With hybrid DFT (HSE06), we obtain for Ni at an interstitial site (Ni_i) in CuAu-I ordered As2GaIn in P-4m2, #115 (ordered phase of the alloy, lowest-energy point on the hopping path) (remark: a rival form or path lies close; not checked against measurements) a V_rel (q = 0) of 6.3 Å^3.
With hybrid DFT (HSE06), we obtain for the vacancy-S pair (V_N–S_N) in w-aluminum nitride (in the lowest-energy configuration along its migration path) (remark: the pair may not be bound; a rival form or path lies close; not checked against measurements) a trace of the relaxation volume tensor for q = +2, E_F at the VBM of 11.4 Å^3 and a charge-state +2 relaxation volume, Fermi level pinned to the conduction band edge of 25.4 Å^3.
With DFT (PBEsol), we obtain for a Nb atom occupying a Co lattice site (Nb_Co) in fluorite-type cobalt disilicide (remark: not checked against measurements) a relaxation volume of 12.4 Å^3, a lower bound over defect orientations of the formation energy change per unit tensile biaxial strain in the (001) plane of -376 meV/%, a biaxial strain coefficient of the defect formation energy ((001) plane, tensile positive), highest value over all orientations of 13 meV/%, a dE_f/dε for uniaxial stress ∥ [100] (ε > 0 in tension, min. over orientations) of -117 meV/% and a maximum ∂E_form/∂ε over orientations, uniaxial tension along [100] with lateral relaxation of 125 meV/%.
With DFT (PBEsol), we obtain for Mn on a lattice site (Mn_Au) in fcc gold (remark: this method missed its lab check) a relaxation volume of -2.3 Å^3, a dE_f/dε for biaxial strain in the (111) plane, tension positive of 16 meV/% and a ∂E_form/∂ε for [100] uniaxial loading with free lateral relaxation, tensile strain positive of 2 meV/%.
Calculations on a Zr-on-Al antisite defect (Zr_Al) in zirconium trialuminide in I4/mmm, #139 (site symmetry mmm., multiplicity 4, Strukturbericht D0_23) with DFT (r2SCAN) yield an Ω_rel (supercell size: 128 sites) of 12.5 Å^3 and a QTAIM charge of the Zr antisite atom of 0.68 e.
With DD-r2SCAN, we obtain for an Al-on-As antisite defect (Al_As) in zinc-blende aluminum arsenide (lowest-energy configuration for each charge state) (remark: not checked against measurements) a trace of the relaxation volume tensor for q = -1, E_F at the VBM of 10.9 Å^3, a charge-state -1 relaxation volume, Fermi level pinned to the conduction band edge of 13.8 Å^3, a min. slope of formation energy vs. (001) biaxial tensile strain across orientational variants of the defect, q = -1, E_F = VBM of -73 meV/%, a (dE_f/dε_∥)_max over orientations, (001) biaxial strain, tension positive, q = -1, E_F = E_VBM of -21 meV/%, a rate of change of the formation energy with uniaxial-stress tensile strain along [110], q = -1, Fermi energy at the valence band edge, lowest value over orientations of -50 meV/% and an upper limit over orientations of the formation energy vs. tensile strain slope, uniaxial stress along [110], charge -1, Fermi energy at the valence band edge of 29 meV/%.
Calculations on an Al atom occupying a Si lattice site (Al_Si) in zircon (ZrSiO4) (lowest-energy configuration for each charge state) with hybrid DFT (HSE06) (remark: not checked against measurements) yield a trace of the relaxation volume tensor for q = -1, E_F at the VBM of 5.1 Å^3, a charge-state -1 relaxation volume, Fermi level pinned to the conduction band edge of 0.7 Å^3, a dE_f/dε_∥ ((001) biaxial strain, tension positive, charge state -1, E_F = E_VBM) of -31 meV/% and a formation energy change per unit tensile strain under [100] uniaxial stress, q = -1, E_F at the valence band maximum of -15 meV/%.
With DFT (r2SCAN), we obtain for Lu on Al's site paired with interstitial Al in Al2Lu in Fd-3m (lowest such form found) an Ω_rel (supercell size: 96 sites) of 40.7 Å^3.
Calculations on Y on Cu's site in Cu in Fm-3m with DFT (r2SCAN) (remark: the same calculation in PBEsol missed its lab check) yield a relaxation volume of 16.7 Å^3, a dE_f/dε for biaxial strain in the (111) plane, tension positive of -218 meV/% and a ∂E_form/∂ε for [100] uniaxial loading with free lateral relaxation, tensile strain positive of -29 meV/%.
With DFT (r2SCAN), we obtain for H at an interstitial site (H_i) in hexagonal lanthanum oxide in P-3m1, #164 (in the lowest-energy configuration along its migration path) (remark: not checked against measurements) a trace of the relaxation volume tensor for q = -1, E_F at the VBM of 2.7 Å^3 and a charge-state -1 relaxation volume, Fermi level pinned to the conduction band edge of 2.4 Å^3.
Calculations on an Au atom occupying a Si lattice site (Au_Si) in 4H-silicon carbide (lowest-energy configuration for each charge state) with DD-r2SCAN (remark: not checked against measurements) yield a V_rel (q = 0) of 9.0 Å^3, a biaxial strain coefficient of the formation energy, (001) plane, tensile strain positive, charge state q = 0 of -235 meV/% and a strain derivative of the defect formation energy under uniaxial tension along [100], charge state 0 of -94 meV/%.
Calculations on the vacancy-Ge pair (V_Ga–Ge_Ga) in zinc-blende gallium phosphide in F-43m, #216 (in the lowest-energy configuration along its migration path) with DFT (PBEsol) (remark: not checked against measurements) yield a trace of the relaxation volume tensor for q = -2, E_F at the VBM of -17.3 Å^3 and a charge-state -2 relaxation volume, Fermi level pinned to the conduction band edge of -10.5 Å^3.